First-principles data

Formula & Symmetry & System & Method & Remark & Result \\
\hline
aqueous cleavage of the Si-Si bond of SiH2-SiH2 in the ring SiH2(SiH2)3 (a cluster model of amorphous silicon) by water & - & neat H₂O, direct path not via an adduct, 3 added explicit H₂O & r²SCAN-D4/SMD//B3LYP-D4 & this method missed its lab check & Gibbs free energy of association of the separated reactants into the reactant complex at 25 °C 23.0 kJ/mol; Gibbs energy change ΔG at 25 °C on going from the separate reactants to the first transition state (in which Si–O forms, Si–Si breaks and H is transferred) 89.1 kJ/mol; ΔG of the intermediate vs. separated reactants (bond broken, new group bound to the center, 25 °C) 51.4 kJ/mol; relative Gibbs energy of TS2 (2 H transfers, 25 °C, separated reactants = 0) 46.9 kJ/mol; G_rel of the product complex (25 °C, reference: infinitely separated reactants) -89.6 kJ/mol \\
wurtzite AlN & - & arsenic substituting for nitrogen, q = +1, 1 unpaired spin, defect density 1e20 cm⁻³, RTA at 300 K without phonon-carrier scattering & PBEsol (partly with r²SCAN force constants) + T-matrix and Boltzmann transport & the same calculation in r2SCAN missed its lab check on dopants that give free carriers; the defect's scattering is probably a little low; leaves out scattering by the defect's spin or reorientation; from a small supercell, whose images affect the defect strongly; sensitive to a small gap between the defect's levels & 50% accumulation frequency of the lattice thermal conductivity 6.1 THz; phonon mean free path Λ corresponding to a normalized cumulative thermal conductivity of 50% 55 nm \\
gas-phase dissociation 1-C6H12 → nPr + allyl & - & parent molecule: 1-hexene, allyl: allyl radical & r²SCAN-D4//ωB97X-D3(BJ) & not checked against measurements & BDE(0 K) 2.66 eV \\
C49 TiSi₂ & Cmcm, No. 63 & monocrystalline with (110) top facet, current flow in the plane of that facet and normal to [001], zero surface specularity & r²SCAN + a Boltzmann size-effect model & not checked against measurements; its bulk resistivity comes from a calculation that missed its lab check & 295 K resistivity of a square nanowire, 5 nm × 5 nm cross-section 129 μΩ-cm; 295 K resistivity of a square nanowire, 10 nm × 10 nm cross-section 82.9 μΩ-cm; 295 K resistivity of a square nanowire, 20 nm × 20 nm cross-section 58.8 μΩ-cm \\
BuNH2 adsorbed on amorphous SiO2 with 2.1 OSiMe3 and 2.1 OH per nm² & - & not dissociated, surface concentration 0.69E14 cm-2 & rev-vdW-DF2//r²SCAN+rVV10 & not checked against measurements; distant slab atoms move, so it may depend on the cell's size; one small patch, and a learned potential made the glass; the surface is metastable, as it has a lower form & energy of adsorption, negative when adsorption is favorable -0.93 eV \\
silicon (111) surface, fully hydrogen-terminated with one H per top Si atom, after adsorbing 5.2 H per nm² & - & cell area 1.15 nm² & r²SCAN+rVV10 & a rebuilt layer, which a real surface needn't reach & N_broken (back bonds, per cell) 4 \\
single W adatom on free-standing pristine monolayer h-BN under 2% biaxial tensile strain & - & - & r²SCAN+rVV10 & this method missed its lab check & E_ads at the most favorable site, referenced to the isolated atom, positive for binding 0.37 eV; energy relative to bulk W at its deepest site 7.98 eV \\
Pca2_1 HfO₂:(Gd,Si) with 6.25% Gd and 3.12% Si on the cation sublattice and 1.56% charge-compensating V_O on the O sublattice & - & fully relaxed, single Hf₂₉Gd₂SiO₆₃ SQS & r2SCAN meta-GGA & not checked against measurements & BH 202 GPa; VRH shear modulus 98 GPa \\
interstitial nitrogen impurity just beneath the (0001) face of ruthenium & - & N coverage 10.5 atoms/nm² (6 per cell), most weakly bound atom at its most stable subsurface site within 2.15 Å of the surface, the rest staying adsorbed & rev-vdW-DF2 & - & greatest distance moved by a host atom under the combined influence of the cell's N atoms 0.77 angstrom; total host strain energy E_strain from all N atoms in the cell 2.92 eV \\
SiH₃N(C(CH₃)(NCH₃))(CH₃) adsorbate on Ni–Si-terminated NiSi(111) & - & - & rev-vdW-DF2 & some starts fell apart, so it may be short-lived & d_min(N–Si), adsorbate N to surface Si 1.80 angstrom; d_min(C–Si), adsorbate C to surface Si 2.00 angstrom; d_min(Si–Ni), adsorbate Si to surface Ni 2.43 angstrom; minimum Si-Si bond length between adsorbate and surface 2.81 angstrom; d_min(H–Ni), adsorbate H to surface Ni 1.61 angstrom; r_max(C–N), adsorbate-internal bonds 1.56 angstrom \\
amorphous indium gallium zinc oxide with an atomic ratio of In:Ga:Zn = 4:2:3 & - & In atom (neighbours O at 2.07, 2.12, 2.18 and 2.19 Å; H at 1.78 Å; nearest metal Zn at 3.20 Å; 1.78 Å from the defect) at interstitial H (charge -1; as H on metal; nearest metals In at 1.8 Å, Zn at 1.8 Å, Ga at 2.8 Å, In at 2.9 Å and Zn at 3.0 Å) & LAK on r²SCAN geometries & such values missed their lab check, which had only other elements; a learned potential made the glass; usually not the lowest form at this charge; the sign means little, as η is near 1 & C_Q(¹¹⁵In) -215 MHz; quadrupolar asymmetry parameter ηQ 0.94 \\
bare (110) face of tungsten & - & reaction Hf(NMe2)4 → C8H23HfN4* + H* (by C-H scission; Hf(NMe2)4 = tetrakis(dimethylamido)hafnium) at a full inhibitor layer of 1,3-diisopropylimidazol-2-ylidene (bound by IiPr → C9H15N2* + ½ H2; 1.3 per nm²), 1.48 nm² supercell, gas pressure 10 Pa & transition-state theory on r²SCAN+rVV10 & not checked against measurements; assumes that the H is carried off; with estimated vibrations & log10 of the net turnover frequency in s⁻¹ at 150 °C, neglecting competing reactions 0.0; log10 of the net turnover frequency in s⁻¹ at 250 °C, neglecting competing reactions -1.3; log10 of the net turnover frequency in s⁻¹ at 350 °C, neglecting competing reactions -2.1 \\
the gas-phase dissociative electron attachment e⁻ + WH2Cl4 → WHCl4 + H⁻ & - & - & CCSD(T)//ωB97X-D3(BJ) & not checked against measurements & thermochemical threshold at 0 K 1.30 eV \\
Pca2_1 HfO₂ (001) slab in vacuum (12 cation layers) & - & c as polar axis, F⁻ bound to the positive polar surface and F on O sites of the negative one, areal density 1 per 26 Å² each & r²SCAN+rVV10 & not checked against measurements & ratio of mid-film to bulk polar displacement along the bulk polar direction 109 %; modulus of the in-plane polar displacement uIP (cations relative to anions, slab centre) 0.002 angstrom; mid-slab polar offset of cations from anions in the direction of the positive surface 0.312 angstrom \\
aqueous conversion of [Fe(CH3N5)2(OH)2(H2O)2]⁺ (distorted octahedral, sextet, ligand bound by 2 ring N, protonated at ring N ×2) to [Fe(CH2N5)(CH3N5)(OH)(H2O)3]⁺ (octahedral, sextet, ligand bound by 2 ring N, protonated at ring N) & - & balanced by liquid water; ligand, in any protonation state: 5-aminotetrazolate & LC-ωPBE-D3(BJ)/SMD//B3LYP-D4 with no outer waters & not checked against measurements & ΔG°(25 °C) 3.4 kJ/mol \\
amorphous In-Ga-Zn oxide (In:Ga:Zn = 1:1:2) & - & O atom (of a hydroxyl; neighbours Zn at 1.93 Å (which has 4 O), Ga at 1.99 Å (5 O); H at 0.991 Å; 0.99 Å from the defect) at interstitial H (charge -1; as a hydroxyl; nearest metals Zn at 2.3 Å, Zn at 2.3 Å, Ga at 2.5 Å, Ga at 2.8 Å and In at 3.0 Å) & HSE06 on r²SCAN geometries & such values missed their lab check; a learned potential made the glass; metals trap two of the electrons, and in HSE06 such forms are almost never as stable as charge +1 & electric quadrupole coupling constant C_Q of the O-17 nucleus -4.46 MHz; quadrupolar asymmetry parameter ηQ 0.59 \\